First-principles data

interstitial O in amorphous In-Zn-O with an In/Zn atomic ratio of 2/1, where, in charge state 0, a peroxide bond joins an O bound to Zn (2.08 Å) and In (2.18, 2.44 Å) with an O bound to In (2.26, 2.27 Å), E_F at the conduction band bottom, referenced to half the energy of O₂ | DD-PBE0 (remark: a learned potential made the glass; not checked against measurements, and a related check on crystals missed; one site in one model; includes a lasting rearrangement of the glass) | formation energy (charge -2) -0.98 eV
acac adsorbed on Mo(111), acac: acetylacetonate | optB88-vdW//rev-vdW-DF2 (remark: the same calculation in rev-vdW-DF2 missed its lab check) | formation energy (against CH4(g), H2O(g) and H2(g)) 2.15 eV
interstitial O in amorphous In-Zn oxide (In:Zn = 1:2), at a site where it rests at charge 0 as a peroxide ion, with O bonded to Zn at 1.97 Å, In at 2.09 Å, and O bonded to Zn at 2.06 Å, Zn at 2.12 Å, Zn at 2.18 Å, Fermi level at the conduction band minimum, against ½O2 | DD-PBE0 (remark: a learned potential made the glass; not checked against measurements, and a related check on crystals missed; one site in one model) | formation energy (charge 0) 0.74 eV | formation energy (charge -2) -0.71 eV
HfF(ads) on HfN(100) with Hf/N termination | RPBE//rev-vdW-DF2 (remark: the same calculation in rev-vdW-DF2 missed its lab check; the program warned about an electronic state) | formation energy (against Hf(s), HF(g) and H2(g)) -0.59 eV
Cl at an interstitial site in amorphous In-Ga-Zn oxide (In:Ga:Zn = 2:1:1 at. ratio), at a site where it relaxes in charge state -1 to a chloride ion with one Cl–Ga bond of 2.56 Å and two Cl–In bonds of 2.62 and 2.66 Å, Fermi level at the CBM, relative to ½Cl₂ | r2SCAN (remark: a learned potential made the glass; not checked against measurements; one site in one model; includes a lasting rearrangement of the glass) | formation energy (charge -1) -0.16 eV
Ti(CH3)2 adsorbed on N/Ti-terminated TiN(100) | optB88-vdW//rev-vdW-DF2 (remark: the same calculation in rev-vdW-DF2 missed its lab check) | formation energy (against Ti(s), CH4(g) and H2(g)) 0.90 eV
H interstitial near the amorphous HfO₂/amorphous SiO₂ interface, depth of 0.7 Å in amorphous SiO₂ from interface 2, 1 O neighbor(s) in charge state +1, 1 Hf neighbor(s) in charge state -1, E_F = E_VBM of a-HfO₂, referenced to molecular H₂ | HISS (remark: one site in one model; its depth differs with its charge; not checked against measurements) | formation energy (charge +1) -3.82 eV | formation energy (charge -1) 4.96 eV
CNC(CH₂)NC/Ru(0001) adsorption system | rev-vdW-DF2 (remark: this method missed its lab check) | formation energy (against CH4(g), NH3(g) and H2(g)) 5.25 eV
F_O defect in a-In-Ga-Zn-O with a cation ratio of In:Ga:Zn = 5:1:6, O site originally coordinated by two Zn (1.90, 1.93 Å) and one In (2.09 Å), Fermi level at the CBM, referenced to ½F₂ and ½O₂ | HSE06 (relaxed in HSE06) (remark: a learned potential made the glass; not checked against measurements; one site in one model; includes a lasting rearrangement of the glass) | formation energy (charge +1) -1.45 eV
AlH adsorbed on W(110) | RPBE//rev-vdW-DF2 (remark: the same calculation in rev-vdW-DF2 missed its lab check) | formation energy (against Al(s) and H2(g)) -0.73 eV
NH(ads) on Si-terminated TiSi₂(111), C54 phase | RPBE//rev-vdW-DF2 (remark: the same calculation in rev-vdW-DF2 missed its lab check) | formation energy (against NH3(g) and H2(g)) 0.02 eV
interstitial O in amorphous In2O3, at a site where it rests at charge 0 as a peroxide ion, with O bonded to In at 2.21 Å, In at 2.45 Å, In at 2.57 Å, and O bonded to In at 2.18 Å, In at 2.23 Å, Fermi level at the conduction band minimum, against ½O2 | DD-PBE0 (remark: a learned potential made the glass; not checked against measurements, and a related check on crystals missed; a single hole may be bound too weakly; one site in one model; a lower form of another sort isn't counted) | formation energy (charge -1) 0.18 eV